At the r²SCAN level, Cd_Al at a c-type screw threading dislocation in aluminium nitride (#186) (pure screw, b = [0001] along its own line, minimum-energy core found, single defect in a cell 10.0 Å long along the line) shows a shortest interatomic distance to Cd at the core in charge state -1 of 2.36 Å, a Löwdin Q(Cd), core site, charge state -1 of 1.54 e, a distance r from the core center, most stable site, charge state -1 of 1.8 Å and an excess Voronoi volume of its most stable site in the clean dislocation core, for charge state -1 of 18.8 %.

According to r²SCAN, cadmium on the boron sublattice at the As-core 90° Shockley partial dislocation in boron monoarsenide (#216) (Burgers vector 1/6⟨112⟩, line along ⟨110⟩, glide plane (111), core structure: glide set, with the double-period reconstruction, one defect per 13.5 Å of line) has a shortest interatomic distance from Cd in the bulk crystal (charge state -1) of 2.39 Å and a net charge on the cadmium atom from Löwdin population analysis, for the bulk defect with total charge -1 of 1.34 e.